* CuO2Rb5S (space group P4/mmm), plane: (1 0 0), donors: 25, acceptors: 25, bias: 0.3, share: 20, permittivity: 23.9: HSE06's form (at 20% exact exchange) with spin-orbit coupling calculated excess of its least direct gap over that gap 0.02 eV, density-of-states mass of the n side's electrons 0.79 mₑ
* chalcopyrite As2SiZn, donors: 5, acceptors: 5, bias: 0.6: HSE06 with spin-orbit coupling calculated excess of its least direct gap over that gap 0.00 eV, density-of-states mass of the n side's electrons 0.68 mₑ